Ag5Br4F2 (C2/m) was studied in r2SCAN+rVV10, where its absorption of a small sphere in water (400 to 700 nm) equals 3.5 μm²/μm³ and its absorption of a small sphere in water (700 to 1350 nm) equals 12 μm²/μm³.
CaVF6 (P-1) was studied in r2SCAN+U shifted to the HSE06 gap, where its refractive index at 589 nm (at 59° from a) equals 1.51, its refractive index at 589 nm (at 27° from b) equals 1.52 and its refractive index at 589 nm (at 40° from c) equals 1.53.
Rh5Sr2B2 (R-3m) was studied in r2SCAN meta-GGA, where its mean Bader basin volume (Sr) equals 16.6 Å³, its mean Bader basin volume (Rh) equals 18.6 Å³ and its mean Bader basin volume (B) equals 7.4 Å³.
CsNiC2O6 (C2/c) was studied in r2SCAN+U, where its volume equals 13.6 Å³/atom.
Within r2SCAN+rVV10, Bi4Ag2Sr3 (C2/m) is found to have a states at the Fermi level of 0.088 per eV per atom.
Ag2CaGeF8 (P2/m) was studied in r2SCAN meta-GGA, where its elastic constant (C44) equals 9.2 GPa, its elastic constant (C55) equals 14.8 GPa, its elastic constant (C66) equals 14.6 GPa, its elastic constant (C15) equals -7.0 GPa, its elastic constant (C25) equals -0.5 GPa and its elastic constant (C35) equals -3.1 GPa.
Within r2SCAN meta-GGA, Bi3Zr2Sc3 (P63/mcm) is found to have a permittivity at 633 nm (ε1) of 4.9 and a permittivity at 633 nm (ε2) of 14.
NbAmCu2Ra2O8 (P4/mmm) was studied in HSE06 hybrid DFT, where its computed least direct gap equals 1.64 eV.
Al2HgCsCl8 (R-3) was studied in r2SCAN+rVV10, where its electron mass (in the ab plane) equals 3.2 m_e and its electron mass (along c) equals 4.5 m_e.
Within r2SCAN meta-GGA, Al10Pd2La (Fmmm) is found to have a permittivity at 633 nm (ε1) of -17 and a permittivity at 633 nm (ε2) of 31.
Within HSE06 hybrid DFT, K3P2 (C2/c) is found to have a computed band gap of 0.07 eV.
CuSc2Si2 (C2/m) was studied in r2SCAN meta-GGA, where its log moment slope with log volume equals 1.84 and its hydrostatic bulk modulus equals 114 GPa.
HfNa2Si2O7 (P-1) was studied in r2SCAN meta-GGA, where its energy above hull equals 0.0 meV/atom, its cohesive energy equals 6.17 eV/atom, its density equals 4.39 g/cm³ and its formation energy with spin-orbit coupling equals -3.028 eV/atom.
Within r2SCAN meta-GGA, AuNiCa2N (P4/mmm) is found to have a shear modulus of 43.9 GPa, a Young's modulus of 112 GPa, a Poisson ratio of 0.28, a density of 6.50 g/cm³, a hydrostatic bulk modulus of 81.0 GPa and a universal anisotropy index of 0.85.
Within r2SCAN meta-GGA, In2ZnRh4Fe (P4/mmm) is found to have an elastic constant (C11) of 304 GPa, an elastic constant (C12) of 112 GPa, an elastic constant (C13) of 148 GPa, an elastic constant (C33) of 266 GPa, an elastic constant (C44) of 96.0 GPa and an elastic constant (C66) of 58.3 GPa.
Within r2SCAN meta-GGA, Na2PSeS2 (C2/m) is found to have a r2SCAN gap without the coupling of 2.92 eV.
Within r2SCAN meta-GGA, PtPd6Mg5 (Immm) is found to have a permittivity at 633 nm (ε1) of -9.0 and a permittivity at 633 nm (ε2) of 17.
Co2GdB2 (I4/mmm) was studied in r2SCAN meta-GGA, where its plasma frequency equals 4.24 eV, its rms Fermi velocity equals 5.00 ×10⁵ m/s, its resistivity times mean free path equals 14.0 ×10⁻¹⁶ Ω m², its lowest plasma frequency equals 3.74 eV, its highest plasma frequency equals 5.10 eV and its resistivity times mean free path along best axis equals 9.37 ×10⁻¹⁶ Ω m².
CdHF3 (P21/c) was studied in r2SCAN meta-GGA, where its electrons per atom (filled shells, Cd 4d) equals 10, its band centre from the valence band top (filled shells, Cd 4d) equals -4.45 eV, its electrons per atom (filled shells, H 1s) equals 0.3, its band centre from the valence band top (filled shells, H 1s) equals -5.79 eV, its electrons per atom (filled shells, F 2p) equals 5.7 and its band centre from the valence band top (filled shells, F 2p) equals -1.77 eV.
Within r2SCAN+U, NpCs2Br6 (Fm-3m) is found to have a formation energy of -1.92 eV/atom. In experiments on it, the formation enthalpy is -1682.3 kJ/mol, or -1.9373 eV/atom (298.15 K).
Within r2SCAN meta-GGA, NpGa3 (Pm-3m) is found to have a formation energy of -0.43 eV/atom.
Within r2SCAN+rVV10, CuP4S3I (Cmce) is found to have a nearest neighbours (P–S) of 2.09 Å, a nearest neighbours (Cu–P) of 2.24 Å and a nearest neighbours (Cu–I) of 2.61 Å.
Within r2SCAN meta-GGA, Au3MgSr2As4 (P-4m2) is found to have a permittivity at 633 nm (ε1) of 6.2 and a permittivity at 633 nm (ε2) of 12.
PaTlLiS3 (Cmcm) was studied in r2SCAN meta-GGA, where its electron density of states mass equals 9.1 m_e, its effective density of conduction states at 300 K equals 6.9e+20 per cm³, its distance to the next conduction band of its spin equals 0.00 eV, its hole density of states mass equals 26 m_e, its effective density of valence states at 300 K equals 3.4e+21 per cm³ and its distance to the next valence band of its spin equals 0.00 eV.
Within r2SCAN meta-GGA, AuPtPdSc (I-4m2) is found to have a states at the Fermi level of 0.30 per eV per atom.
VAgS2 (P63/mmc) was studied in r2SCAN meta-GGA, where its log moment slope with log volume equals 6.48 and its hydrostatic bulk modulus equals 63.7 GPa.
PuTlCl5 (C2/c) was studied in HSE06 hybrid DFT, where its computed band gap equals 2.20 eV.
Within r2SCAN+rVV10, SnHg3Te2F6 (C2/m) is found to have an electron mass (along b) of 0.30 m_e, an electron mass (at 4° from a) of 0.59 m_e and an electron mass (at 4° from the normal to the ab plane) of 0.93 m_e.
Within r2SCAN+rVV10, C14H12CuN2O8S2 (P-1) is found to have a gap slope with pressure of -50.7 meV/GPa, a computed gap slope with log volume of 0.77 eV, a computed least direct gap slope with log volume of 0.70 eV and a hydrostatic bulk modulus of 15.1 GPa.
RhFr4O5 (I4) was studied in r2SCAN meta-GGA, where its net magnetic moment equals 0.00 μB/atom.
Within r2SCAN+U, RhFeBa2O6 (Fm-3m) is found to have a nearest neighbours (Rh–O) of 1.98 Å, a nearest neighbours (Fe–O) of 2.03 Å and a nearest neighbours (Ba–O) of 2.84 Å.
Within r2SCAN meta-GGA, Al4Ir2NiLa (R-3m) is found to have a computed band gap with spin-orbit coupling of 0.00 eV.